DFT results

Crystal  Space group  System  Functional  Remark  Result
alpha-quartz silicon(IV) oxide  -  substitutional hafnium on the silicon site paired with a potassium interstitial defect  DFT-HSE06  the host may rearrange around Hf_Si–K_i(0); the host may rearrange around Hf_Si–K_i(-1)  metastable ε(0/-) − Ev 5.92 eV; metastable Ec − ε(0/-) 1.86 eV
perovskite CaZrS3  Pnma  interstitial Ca, in the growth that favours it most  r2SCAN with HSE06 band edges  further charges may be stable  formation energy with the Fermi level at midgap 1.44 eV
CdSbS₂Cl  Pnma, orthorhombic  chlorine vacancy  DFT-HSE06  further charges may be stable  ε(+/-) − Ev 1.86 eV; Ec − ε(+/-) 0.54 eV
GaAlO3  R32  (0001) surface, ending in Ga over 3 O and, on the other side, ending in Al over 3 O  DFT-r2SCAN  -  average surface energy 1.52 J/m2; energy of filled surface states above the top of the valence band 0.20 eV; unoccupied surface-state position below the conduction band edge 0.37 eV; mean direction-averaged surface stress (tensile positive) -3.5 N/m